DFT results

At the r2SCAN+U level, NiV2Te2O10 [P-1] shows a net magnetization of 0.00 μB/atom.
At the r2SCAN+rVV10 level, Tl2HgSe2 [C2/m] shows a volumetric mass density of 8.21 g/cm³, an E_compound − E_competing phases of 72 meV atom⁻¹ and a cohesive energy of 2.47 eV atom⁻¹.
At the DFT (r2SCAN) level, GdAl2Si2 [P-3m1] shows a shear modulus G of 44 GPa and an elastic modulus of 113 GPa.
According to r2SCAN+rVV10, RbErO2 [R-3m] has a volumetric mass density of 7.21 g/cm³ and an E_compound − E_competing phases of -126 meV atom⁻¹.
According to DFT (r2SCAN), Li2ZnWO5 [P4/nmm] has a volumetric mass density of 5.53 g/cm³, an E_compound − E_competing phases of 60 meV atom⁻¹ and a cohesive energy of 5.17 eV atom⁻¹.
At the DFT (PBE) level, Ba3Hf3O6(BO3)2 [P-62m] shows a net magnetization of 0.00 μB/atom.
At the DFT (r2SCAN) level, baria [P4/nmm] shows a mean atomic volume of 18.5 A^3/atom.
According to r2SCAN+rVV10, TiTa4MoSn2 [P-4m2] has a mean atomic volume of 17.9 A^3/atom.
At the DFT (r2SCAN) level, YPt2Sn2 [P2_1/m] shows a ΔH_f of -0.84 eV atom⁻¹.
At the r2SCAN+U level, FeSbO3 [R3m] shows a volumetric mass density of 5.68 g/cm³ and an E_compound − E_competing phases of 77 meV atom⁻¹.
At the DFT (PBE) level, BaMnAgSb2 [I-4m2] shows a ΔH_f of -0.40 eV atom⁻¹.
According to HSEsol, KMgInAs2 [P2/m] has a net magnetization of 0.00 μB/atom.
At the derived from the RPA on formation and cohesion (on PBEsol's orbitals) level, rock-salt ScSb [Fm-3m] shows a RPA-calculated compound formation energy ΔE_f per Sb of -2.11 eV.
According to DD-r2SCANH with spin-orbit coupling, lithium calcium germanate [I-42m] has a theoretical energy band gap of 8.00 eV.
According to DFT (r2SCAN), LuCd2 [P6/mmm] has a shear modulus G of 36.3 GPa and an elastic modulus of 92 GPa.
At the hybrid DFT (HSE06) level, Li11Sr2N5 [Cmmm] shows a theoretical energy band gap of 0.46 eV.